{"formula": "Pt2AuAg", "sg": "#10", "case": "biaxially strained by -1.5% in the (001) plane", "xc": "PET-OMat-S (machine-learned potential)", "E_strained − E_unstrained [meV/atom]": 7.377, "average of the two in-plane principal stresses (tension taken as positive) [GPa]": -4.953}
{"formula": "SnSiS2Se2", "sg": "#5", "case": "biaxially strained by +1.5% in the (001) plane", "xc": "CHGNet 0.3.0 (machine-learned potential)", "E_strained − E_unstrained [meV/atom]": 0.740, "average of the two in-plane principal stresses (tension taken as positive) [GPa]": 0.268}
{"formula": "nickel(II) oxide (NiO)", "sg": "#136", "case": "same cell size and shape as ZnO", "xc": "PBEsol", "magnetic moment [μB per atom]": 0.95}
{"formula": "Mg2ScGa3O8", "sg": "#8", "xc": "MACE-MPA-0+D3(BJ) (machine-learned potential)", "GH [GPa]": 59.21, "polycrystalline Young's modulus (Hill) [GPa]": 158.3, "Poisson's ratio from the Hill-averaged bulk and shear moduli": 0.337, "longitudinal wave speed cL in a polycrystal [km s⁻¹]": 7.217, "vt (polycrystal) [km s⁻¹]": 3.581, "Debye temperature ΘD from the average sound velocity [K]": 537.0}
{"formula": "Ti2NF2Br", "sg": "#47", "xc": "PBEsol", "heat of formation [eV/atom]": -2.26}
{"formula": "Al3BiAs2O12", "sg": "#5", "xc": "SevenNet-l3i5 (machine-learned potential)", "volume per atom [Å3/atom]": 15.2}
{"formula": "Y4Sc3AlN8", "sg": "#10", "xc": "PET-OMat-S (machine-learned potential)", "volume per atom [Å3/atom]": 12.8}
{"formula": "K2HgO2", "sg": "#139", "case": "+1% strain along [110], no Poisson relaxation", "xc": "PBEsol", "E_strained − E_unstrained [meV/atom]": 0.183, "uniaxial stress (tension positive) [GPa]": 0.486}
{"formula": "CdSnSi2O7", "sg": "#5", "xc": "PBE", "lattice constant a [Å]": 6.856, "b lattice parameter [Å]": 8.640, "c [Å]": 4.714, "mass density [g/cc]": 4.865, "nearest-neighbor distance averaged over all atoms [Å]": 1.733, "conventional-cell β [°]": 102.6}
{"formula": "Cs4SnPI3", "sg": "#187", "case": "uniaxial [0001] strain of +1.5%", "xc": "SevenNet-l3i5+D3(BJ) (machine-learned potential)", "E_strained − E_unstrained [meV/atom]": 0.999, "uniaxial stress (tension positive) [GPa]": 0.388}
{"formula": "Li2NiCuO4", "sg": "#74", "xc": "PBEsol", "magnetic moment [μB per atom]": 0.12}
{"formula": "Ge2CO6", "sg": "C2", "case": "-0.8% biaxial strain in the (001) plane", "xc": "PBEsol", "longest C bond length in the first coordination shell [Å]": 1.396, "strain along the (001) plane normal [%]": 0.666}
{"formula": "AlRhCu2", "sg": "#123", "xc": "SevenNet-l3i5 (machine-learned potential)", "bulk modulus B [GPa]": 156}
{"formula": "ordered Ga0.25Al0.75N", "sg": "#215", "case": "biaxially strained by +0.8% in the (001) plane", "xc": "PBEsol", "volume per atom [Å3/atom]": 10.8}
{"formula": "MgCdZn2S4", "sg": "Amm2", "case": "+3.6% biaxial strain in the (010) plane, other dimensions held", "xc": "r2SCAN", "nearest-neighbor distance averaged over all atoms [Å]": 2.434, "shortest Cd–X distance (X in the first shell) [Å]": 2.567, "longest Cd bond length in the first coordination shell [Å]": 2.577}
{"formula": "Zn8S5Se3", "sg": "P3m1", "case": "-1% biaxial strain in the (0001) plane", "xc": "PET-MAD-S 1.6 (machine-learned potential)", "volume per atom [Å3/atom]": 20.5}
{"formula": "ordered Ta0.5Nb0.5N", "sg": "#156", "xc": "MACE-MPA-0 (machine-learned potential)", "volume per atom [Å3/atom]": 12.8}
{"formula": "VNiGe2Si2", "sg": "#22", "xc": "PBEsol", "volume per atom [Å3/atom]": 13.4}
{"formula": "ordered Ga1.5Al0.5O3", "sg": "#8", "case": "biaxially strained by +3% in the (001) plane", "xc": "PET-MAD-S 1.6 (machine-learned potential)", "volume per atom [Å3/atom]": 10.6}
{"formula": "Mo4SSeTe6", "sg": "#156", "xc": "rev-vdW-DF2", "heat of formation [eV/atom]": -0.37}
{"formula": "iron monoboride (FeB)", "sg": "#141", "expt.": "FeB (orthorhombic, Pnma): formation enthalpy = -71.1 kJ/mol, or -0.368 eV/atom (298.15 K)", "xc": "PBE", "heat of formation [eV/atom]": -0.38}
{"formula": "ZrTiS2Se2", "sg": "#6", "case": "biaxially strained by +1.2% in the (100) plane", "xc": "PBE+D3(BJ)", "E_strained − E_unstrained [meV/atom]": 2.107, "average of the two in-plane principal stresses (tension taken as positive) [GPa]": 1.635}
{"formula": "KRbCr2O3", "sg": "#166", "case": "under an applied pressure of 3 GPa", "xc": "r2SCAN", "magnetic moment [μB per atom]": 1.11}
{"formula": "LuInGa2O6", "sg": "#164", "xc": "PBE", "effective mass of electrons [m₀]": 0.25}